{"compound": "AgKCsSbCl₆", "space_group": "F4̄3m", "method": "PBEsol", "remark": "doubtful: the cell and its end members may not have kept one structure", "Cs₂AgSbCl₆–K₂AgSbCl₆ mixing energy (Fm3̄m endmembers as reference) [meV atom⁻¹]": 0.472}